DFT results

[r2SCAN0] O18 Se5 Sr2 V3 in Pnma, orthorhombic, geometry optimized at the r²SCAN+U level: theoretical smallest valence-to-conduction band separation at the same k-point = 5.25 eV